Simulation summary

DFT-r2SCAN gives the Mn-Pd compound MnPd$_{3}$ (space group P6$_{3}$/mmc, hexagonal) a shear modulus of 46 GPa and a Young's modulus of 125 GPa.
r2SCAN with the coupling to phonons predicts that Sc$_{2}$Hf$_{5}$N$_{7}$ (scandium hafnium nitride) (space group I4/mmm, tetragonal) has a Sommerfeld coefficient γ in r2SCAN of 14.01 mJ/(mol K²).